Simulation summary

Experimentally, CdTe (F-43m) has a Poisson's ratio of 0.4. Experimentally, CdTe (phase not stated) has a Debye temperature of 158 K (low-temperature limit). Experimentally, CdTe (zincblende, F-43m) has a longitudinal speed of sound of 3.4 km/s (300 K) and a transverse speed of sound of 1.7 km/s (300 K). Calculations on hexagonal CdTe (wurtzite-type initial configuration) with Stillinger-Weber (force field) yield an elastic modulus C44 of 14.13 GPa, a Poisson's ratio (Hill) of 0.269, a longitudinal sound velocity v_l (polycrystalline) of 2.894 km s⁻¹, an aggregate shear-wave velocity V_S of 1.628 km s⁻¹ and an elastic-constant Debye temperature T_D of 165.8 K.
With PET-OMat-S (machine-learned potential), we obtain for YPtIn (P-62m) a formation energy per atom of -1.0 eV atom⁻¹.
Calculations on PtPdSnSi (Pmc21) (-1.5% biaxial strain in the (010) plane) with PBEsol yield a calculated bandgap of 0.0 eV.
Calculations on Y6ScAlN8 (C2/m) with PBE yield a calculated E_g (direct) of 0.524 eV.
With LDA, we obtain for NiAs-type NiTe (P63/mmc, No. 194) (uniaxially strained by -1% along [0001]) a density of electronic states g(E) within roughly 0.2 eV on either side of the Fermi level of 0.597 states/eV per atom, a strain energy of 0.772 meV/atom and a uniaxial stress (+ tensile, − compressive) of -1.238 GPa.
With r²SCAN, we obtain for Sc4Al3N7 (R-3m, No. 166) (R-3m ordering, 43% unlike pairs) a calculated bandgap of 0.9 eV.
Calculations on Ga7N6As (R3m, No. 160) with GFN1-xTB (tight binding) yield a bulk modulus K of 86 GPa.
Calculations on K2PtF4 (I4/mmm, No. 139) with PBEsol (remark: doubtful) yield a density of electronic states g(E) within roughly 0.2 eV on either side of the Fermi level of 0.159 states/eV per atom.
Calculations on PbMg5S3Se3 (Cm, No. 8) (at 8 GPa) with LDA yield a cell volume per atom of 21 Å3/atom.
With r²SCAN, we obtain for SrCaO2 (R-3m, No. 166) (remark: doubtful: it includes the strain energy of another functional's geometry) a formation energy per atom of -3.0 eV atom⁻¹.
With LDA (VWN), we obtain for CrVS4 (P-6m2) (-0.75% biaxial strain in the (0001) plane) a density of electronic states g(E) within roughly 0.2 eV on either side of the Fermi level of 0.492 states/eV per atom and a maximum atom-resolved spin moment of 0.000 μB.
Experimentally, CdO (Fm-3m) has an optical gap of 2.3 eV (direct). With mBJ, we obtain for CdO (Fm-3m, No. 225) a calculated bandgap of 1.4 eV.
Calculations on La3Pd3As4 (I-43d, No. 220) with MACE-MPA-0 (machine-learned potential) (remark: without LO-TO splitting) yield a top zone-centre optical mode of 160 cm^-1.
With rev-vdW-DF2, we obtain for MoSSe (P-6m2, No. 187) a cell volume per atom of 19 Å3/atom.
Calculations on PdNi3In2 (P-6m2) with PBE yield a calculated bandgap of 0.0 eV.
Calculations on GdRuNiSi2 (I-4m2, No. 119) (uniaxially strained by +1.5% along [001]) with PBE yield a net magnetization of 1.4 Bohr magnetons per atom.